Task: estimate the DFT-r2SCAN result for Cr1 Hf2 Ni1 (P4/mmm).
Answer: theoretical energy band gap 0.00 eV

Task: estimate the DFT-HSE06 result for C2 Hf3 Nb1 Si2 (P3m1).
Answer: theoretical energy band gap 0.00 eV

Task: estimate the DFT-HSE06 result for Cu1 F6 Rh1 (P-31c).
Answer: theoretical energy band gap 0.97 eV

Q: What does BEEF-vdW give for Ag2 Ba1 Cu1 In1 (I4mm) (-1.5% uniaxial strain along [001])?
A: The theoretical energy band gap is 0.00 eV.

Task: estimate the BLYP result for Fe2 S3 (P-31c).
Answer: theoretical energy band gap 0.00 eV

Q: What does M06-SX give for Pd6 Si1 (P4/mmm) (at 2 GPa)?
A: The theoretical energy band gap is 0.00 eV.

Task: estimate the DFT (LDA) result for Cs2 H2 Te1 (C2/c) (-1% biaxial strain in the (010) plane).
Answer: theoretical energy band gap 2.49 eV

Task: estimate the r²SCAN+D3(BJ) result for C9H5N (P-1) (at 1 GPa).
Answer: theoretical energy band gap 3.02 eV

Task: estimate the ωB97X result for Br4 I2 Sn3 (P-3m1) (+2% biaxial strain in the (0001) plane, other dimensions held).
Answer: theoretical energy band gap 6.62 eV

Task: estimate the PBEsol+DMFT result for Al1 Ru7 (Fm-3m).
Answer: theoretical energy band gap 0.00 eV

Task: estimate the SCAN0 result for As1 La3 S3 (P21/m) (-1.6% uniaxial strain along [001]).
Answer: theoretical energy band gap 1.66 eV

Task: estimate the HSE06+D3(BJ) result for a sheet of Ga4TeSeS2 (+1.5% uniaxial strain along a shortest lattice vector).
Answer: theoretical energy band gap 2.45 eV

Q: What does DFT-HSE06 give for Co3 Ni3 Ru2 Ta2 Ti2 (R3m)?
A: The theoretical energy band gap is 0.00 eV.

Q: What does DFT-HSE06 give for Hf4 Mo1 Se8 Te2 (P3m1)?
A: The theoretical energy band gap is 0.00 eV.

Q: What does DFT (LDA) give for I1 O1 Y1 (R-3m) (-2.4% biaxial strain in the (0001) plane)?
A: The theoretical energy band gap is 1.78 eV.

Task: estimate the HISS result for Cu3 Mo3 Ru2 (R32).
Answer: theoretical energy band gap 0.00 eV